According to r2SCAN, C3La2Mo2 (C2/m, #12) ((100)-plane biaxial strain: +1.5%) has an a-axis lattice constant of 12.35 Å, a length of lattice vector b of 3.534 Å, a c of 6.096 Å, a mass per unit volume of 7.130 g cm⁻³, an average nearest-neighbour interatomic distance of 2.225 Å and a shortest La–X distance (X in the first shell) of 2.598 Å.

At the r2SCAN level, BaVMnP2 (I-4m2) (-2.25% biaxial strain in the (001) plane) (remark: doubtful) shows a DOS near EF (about ±0.2 eV) of 0.383 states/eV per atom, a spin polarisation in the vicinity of the Fermi level of -31.34 % and a maximum local spin moment of 2.899 Bohr magnetons.

At the PBEsol level, SrPtSbAs (Cm) shows a DOS near EF (about ±0.4 eV) of 0.335 states/eV per atom and an energy relative to the Amm2 ordering of 0.014 meV/atom.

At the SevenNet-l3i5 (machine-learned potential) level, HgMg2SSe2 (Cmc21, #36) shows a Hill-averaged shear modulus GH of 15.94 GPa, a Young's modulus (Voigt–Reuss–Hill average) of 42.88 GPa, a Hill-averaged Poisson ratio of 0.345, a longitudinal sound speed in the polycrystalline material of 3.859 km s⁻¹, a transverse sound velocity vt of the polycrystalline aggregate of 1.879 km s⁻¹ and a θD from elastic constants of 209.7 K.

At the PET-OMat-S (machine-learned potential) level, Al2NPZr6 (C2/m, #12) (remark: without LO-TO splitting) shows a top zone-centre optical mode of 509 cm^-1.

According to HSE06, CrGaIr (P3m1, #156) has an atomic volume of 14.2 Å³ per atom.

According to SevenNet-l3i5 (machine-learned potential), MoCo5 (Cmmm) (remark: without LO-TO splitting) has a top zone-centre optical mode of 280 cm^-1.

According to PET-OMat-S (machine-learned potential), MnCu2 (Immm) (remark: doubtful: it relaxed to a cell whose proportions differ from the given one's by over 8%) has an atomic volume of 12.6 Å³ per atom.